Simulation summary

HSE06 run on ScAlCO in P-3m1 finished: HSE06 Fermi surface complexity factor for electrons = 4.3, HSE06 conduction-band effective mass in the light-mass direction = 0.55 m0, maximum eigenvalue of the electron effective mass tensor at the HSE06 level = 1.06 m0, HSE06 minimum direct CB1–CB2 splitting near the CBM = 1.08 eV, assured n-type complexity factor calculated with the HSE06 hybrid functional = 4.3, assured electron density-of-states effective mass (HSE06) = 1.72 m0